LiGaS2 [Amm2, #38] | PBE0 (remark: doubtful: it includes the strain energy of another functional's geometry) | energy relative to the I-42d order: 142.6 meV/atom
CdSnAs2 [Pmn21, #31] | r2SCAN+rVV10 (remark: doubtful: it includes the strain energy of another functional's geometry) | energy relative to the I-42d order: 50.89 meV/atom
AgAlSe2 [P-4m2] | RPA@r2SCAN | energy relative to the I-42d order: 35.63 meV/atom
AgAlTe2 [Cm, #8] | HSE06 (remark: doubtful: it includes the strain energy of another functional's geometry) | energy relative to the I-42d order: 133.1 meV/atom
CdSnSb2 [Pmm2] | r2SCAN | energy relative to the I-42d order: 19.32 meV/atom
AgAlS2 [Ama2, #40] | PBEsol+D3(BJ) (remark: doubtful: it includes the strain energy of another functional's geometry) | energy relative to the I-42d order: 97.72 meV/atom
HgSnAs2 [Pmn21, #31] | HSE06 (remark: doubtful: it includes the strain energy of another functional's geometry) | energy relative to the I-42d order: 45.35 meV/atom
CdGeP2 [Amm2] | PET-OMAD-S (machine-learned potential) | energy relative to the I-42d order: 111.6 meV/atom